First-principles data

| compound | symmetry | system | method | remark | result |
|---|---|---|---|---|---|
| trigonal WZr₃S₄Se₂Te₂ | P3m1 | - | rev-vdW-DF2 | - | density of states within about 0.4 eV of the Fermi level 0.605 states/eV per atom |
| InSiTe₃ | - | isolated sheet, ε_biax = +1.5% in plane | DFT-LDA | - | mean electron effective mass 0.29 electron masses |
| SrHfS3 | I4/mcm | - | GGA-PBEsol | without LO-TO splitting | highest zone-center phonon frequency 442 cm⁻¹ |
| MgBeZn4Se6 | P3m1 | - | SevenNet-0 (machine-learned potential) | - | formation energy -0.79 eV per atom |
| orthorhombic RuNiCo₆ | Pmm2 | - | MACE-MPA-0 (machine-learned potential) | without LO-TO splitting | highest zone-center phonon frequency 268 cm⁻¹ |
| trigonal CrGaF₆ | P-3 | - | r²SCAN | - | largest spin moment on one atom 2.862 μB; energy relative to the R-3 order -0.768 meV/atom |
| orthorhombic Sr₂Cu₂CdGe₃ | Amm2 | - | GGA-PBEsol | - | formation energy -0.36 eV per atom |
| hexagonal ZrRhGa | P6₃/mmc | - | GGA-PBEsol | without LO-TO splitting | highest zone-center phonon frequency 248 cm⁻¹ |
| trigonal Cd₃SSe₂ | P3m1 | - | r²SCAN | - | volume 27.7 Å³ per atom |
| trigonal MnTiSb₂ | P-3m1 | cell parameters taken from MnHfSb₂ | HSE | - | transverse speed of sound in a polycrystal 2.397 km/s; elastic Debye temperature 273.1 K |
| tetragonal Ag₂FeCuP₂O₈ | P-4 | cell parameters taken from Ag₂FeCuAs₂O₈ | AM05 | - | density of states within about 0.4 eV of the Fermi level 0.267 states/eV per atom; spin polarisation near the Fermi level -81.67 %; largest spin moment on one atom 3.713 μB |
| orthorhombic Zr₂N₂Te | Immm | under biaxial strain of +3% in the (001) plane | HSE | - | volume 20.1 Å³ per atom |
| monoclinic VTe₃ | P2₁/m | - | MS-PBEl | - | net magnetic moment 0.21 μB per atom |
| hexagonal Zr₆CrAs₂ | P-62m | P = 10 GPa | r²SCAN | - | calculated band gap 0.00 eV |
| Hf₃TeSeS₄ | - | isolated sheet | HSE06@PBE | - | ionization potential 6.22 eV |
| tetragonal CrRePt₆ | P4/mmm | - | GGA-PBEsol | - | volume 14.7 Å³ per atom |
| triclinic C₆H₆N₂O₂Te | P-1 | P = 1.5 GPa | r²SCAN+D3(BJ) | without LO-TO splitting | highest zone-center phonon frequency 3466 cm⁻¹ |
| Al4BP5 | I-4m2 | - | MACE-MPA-0 (machine-learned potential) | - | formation energy -0.44 eV per atom |
| monoclinic Bi₄P₃Se | Pm | - | DFT-LDA | - | density of states within about 0.2 eV of the Fermi level 0.372 states/eV per atom |
| tetragonal Ti₄WN₅ | I4/mmm | - | GGA-PBEsol | - | volume 9.4 Å³ per atom |
| tetragonal CdHgZn₂S₄ | I-42m | uniaxial [001] strain of +1% | Stillinger-Weber (force field) | - | volume 22.3 Å³ per atom |
| Nb3Ru4Ti | I4/mmm | - | HSE | - | calculated band gap 0.00 eV |
| Ca4Ir4Si3Ge | R3 | - | HSE12s | - | volume 21.3 Å³ per atom |
| tetragonal HfRh | P4/mmm | cell parameters taken from NbRh | GGA-PBEsol | - | mean distance to the nearest neighbour 2.768 Å; mean distance from the Hf site to its 12 nearest neighbours 2.788 Å |